cobalt platinum nickel silicide (CoPt2Ni2Si4), film, in (11-20) orientation,, ~8 Å thick
functional: PBEsol
work function φ: 5.0 eV

uranium ruthenium boride (URuB4) (Cmmm, #65), (010)-oriented surface, 4.7 Å thick layer
functional: PBEsol+SOC
work function φ: 3.4 eV

Zr-Co-Al-Sn compound Zr3CoAl3Sn2 (P-62m, #189), (10-10)-oriented surface, 12.1 Å thick layer
functional: HSEsol
work function φ: 3.8 eV

Pt-Cu compound Pt5Cu (C2/m, #12), (110)-oriented surface, 5.3 Å thick layer
functional: PBEsol
work function φ: 5.6 eV

Co-Zn-Sn compound Co2ZnSn4 (R-3m, #166), (10-11)-oriented surface, 7.2 Å thick layer
functional: HSE06
work function φ: 4.5 eV

hafnium tungsten titanium oxide (HfWTi2O8) (Cmmm, #65), (010)-oriented surface, 10.0 Å thick layer
functional: HISS
work function φ: 4.2 eV

AsLaPdRhSb, film, in (100) orientation,, thickness ≈ 9 Å, indices referred to the ordered cell, Cu substituted for the outermost Rh
functional: r²SCAN
work function φ: 4.1 eV

ThCr2Si2-type As2BaRu2(101), 7.8 Å thick layer
functional: PBEsol
work function φ: 4.2 eV